{"formula": "BaRa₂PbF₈", "sg": "P4/mmm", "xc": "SCAN", "remark": "doubtful: it includes the strain energy of another functional's geometry", "mixing enthalpy with respect to Pm3̄m BaRa₃F₈ and Pm3̄m BaPb₃F₈ [meV per atom]": 12.08}